Calculated properties

According to transition-state theory on r2SCAN+rVV10, the reaction C2H5S* → C2H4 + SH* at a full inhibitor layer of diethyl sulfide (bound by Et2S → C2H5S* + C2H5*; 2.5 per nm²) on clean Ru(0001) surface (1.57 nm² surface unit cell) (remark: this method missed its lab check on layers' densities and losses; the reference surface relaxed to a lower form; with estimated vibrations) has a log10 of the forward Arrhenius prefactor in s⁻¹ at 250 °C of 13.3 and a log10 k_fwd (k_fwd in s⁻¹) at 250 °C of -1.0.
According to transition-state theory on r2SCAN+rVV10, the reaction C2H5S2* → C2H4S + S* + H* at a full inhibitor layer of 1,2-ethanedithiol (bound by ethanedithiol → C2H5S2* + ½ H2; 3.4 per nm²) on bare TiN(100) surface (1.78 nm² surface unit cell) (remark: this method missed its lab check on layers' densities and losses; with estimated vibrations) has a log10 of the forward Arrhenius prefactor in s⁻¹ at 250 °C of 14.6 and a log10 k_fwd (k_fwd in s⁻¹) at 250 °C of -7.5.
At the transition-state theory on r2SCAN+rVV10 level, the reaction CH3O3S* → CH3* + O3S* at a full inhibitor layer of methanesulfonic acid (bound by MeSO3H → CH3SO3* + ½ H2; 5.9 per nm²) on clean Mo(110) surface (1.54 nm² surface unit cell) (remark: this method missed its lab check on layers' densities and losses; from a constrained structure, not a true saddle; its electronic state is in doubt; other bonds change too; the path was followed in a higher electronic state; the saddle may be that of another motion; with estimated vibrations) shows a log10 of the forward Arrhenius prefactor in s⁻¹ at 250 °C of 13.5 and a log10 k_fwd (k_fwd in s⁻¹) at 250 °C of -0.6.
At the transition-state theory on r2SCAN+rVV10 level, the reaction C8H11O2Si* + H* → C6H6 + C2H6O2Si* at a full inhibitor layer of trimethoxy(phenyl)silane (bound by SiPh(OMe)3 + H* → SiC8H11O2* + CH4O; 2.5 per nm²) on amorphous HfO2 with 6.7 OH/nm² (1.19 nm² surface unit cell) (remark: this method missed its lab check on layers' densities and losses; one patch of a glass that a learned potential made; other bonds change too; with estimated vibrations) shows a log10 of the forward Arrhenius prefactor in s⁻¹ at 250 °C of 13.0 and a log10 k_fwd (k_fwd in s⁻¹) at 250 °C of -3.0.